HSE06 ΔSCF predicts that a Si atom (bonded to 1 O at 1.69 Å, 1 S at 2.04 Å, 1 Si at 2.31 Å and 1 Ge at 2.32 Å; bonded to the added S; 0.7 Å into the Si0.75Ge0.25 from the Si0.75Ge0.25/SiO2 interface at the channel's upper face) at a Si dangling bond (backed by one Ge, one O and one Si) with added S (charge -1; 0.2 Å into the Si0.75Ge0.25 from the Si0.75Ge0.25/SiO2 interface at the channel's upper face) in a stack of HfO₂/SiO₂ on (001) Si₀.₇₅Ge₀.₂₅ coherently strained to silicon (remark: atoms' shifts narrowly missed their lab check; one small model of the interface; the alloy is an ordered stand-in; the frozen core made Si's shifts 12% too large in test molecules) has a core-level Si 2p binding-energy shift (relative to the same atom without the defect) of -0.67 eV.

LAK on r2SCAN geometries predicts that an In atom (bonded to 5 O; 2.60 Å from the defect) at interstitial H (charge -1; as H on metal; nearest metals Ga at 1.6 Å, In at 2.6 Å, Ga at 2.7 Å, Zn at 2.7 Å and Ga at 2.8 Å) in amorphous mixed oxide of indium, gallium and zinc in the atomic proportions 2:1:1 (remark: such values missed their lab check, which had only other elements; a learned potential made the glass; usually not the lowest form at this charge) has a quadrupole coupling C_Q of ¹¹⁵In of -267 MHz.

harmonic transition-state theory on r2SCAN+rVV10//rev-vdW-DF2 gives splitting of chemisorbed PF₃ into adsorbed PF₂ and a fluorine adatom on Al-terminated NiAl(100) (remark: the same calculation in rev-vdW-DF2 missed its lab check on barriers; further bonds break past the saddle) a log10 of the forward rate constant in s⁻¹ (200 °C) of 12.1, a log10 of the forward rate constant in s⁻¹ (300 °C) of 12.3, a log10 of the forward rate constant in s⁻¹ (400 °C) of 12.4 and a log10 of the reaction probability per collision from the gas (300 °C) of 0.0.

rev-vdW-DF2//r2SCAN+rVV10 gives the etch step (*N)3SiF + CF4(g) → (*N)2SiF2 + *N(CF3) (CF4 breaking the Si-N back bond) on non-crystalline Si₃N₄ with areal densities of 4.3 fluorine atoms/nm² and 4.3 NH groups/nm² (at the Si that starts bonded to F at 1.58, N at 1.73, N at 1.77 and N at 1.80 Å, whose 1.73 Å bond breaks, 1.16 nm² cell) (remark: not checked against measurements; one patch of a glass that a learned potential made; one site of one small amorphous model; the surface is metastable, as it has a lower form) an adsorption energy before reaction (negative if bound) of -0.25 eV and a reaction energy (from the separated reactants to the product, at the best site found) of -0.74 eV.